Simulation summary

LDA predicts that tetragonal Cr1 P1 Pt5 [P4/mmm] has a magnetic moment of 0.46 Bohr magnetons per atom.

PBEsol predicts that Rh8Co [I4/mmm] (at 6 GPa) (remark: doubtful: the cells may be in different spin or electronic states, so their differences needn't come from the stated change) has a (V − V0)/V0 of -1.570 %.

MACE-MPA-0 (machine-learned potential) predicts that tetragonal Co2 Cu1 Pd5 [I4/mmm] has a K0 of 154 GPa.

MS0 predicts that monoclinic Lu6 S1 Te2 [C2/m] has a mean density of states in a window of roughly ±0.2 eV centred on EF of 1.028 states/eV per atom.

PBEsol predicts that Sc4AuHgC2 [P-6m2] has a mean density of states in a window of roughly ±0.2 eV centred on EF of 0.751 states/eV per atom.

r2SCAN predicts that rhombohedral Ba1 Ca2 Cd1 In1 Zn2 [R3m] has an average volume per atom of 29.9 A^3/atom.

PBEsol predicts that tetragonal Ag1 F2 Li1 Sr2 Te2 [P-4m2] (remark: without LO-TO splitting) has a highest optical phonon frequency at Γ of 326 cm-1.

r²SCAN+D3(BJ)-ATM gives C4H6N2S4 [P-1] (at 1 GPa) a conduction-band effective mass of 2.51 m_0.

PBEsol predicts that triclinic Cd1 Pb5 S2 Se4 [P1] has a heat of formation of -0.52 eV per atom.

PET-OMat-S (machine-learned potential) gives Ti3Nb4N7 [R-3m] (remark: without LO-TO splitting) a highest optical phonon frequency at Γ of 563 cm-1.

EV93 predicts that tetragonal Br5 S1 Ta1 Tl2 [I4mm] has a conduction-band effective mass of 1.26 m_0.

r2SCAN gives orthorhombic Hg1 Na2 S2 Sn1 Te2 [Fmm2] (uniaxially strained by +1% along [001]) a calculated Eg^dir of 0.488 eV.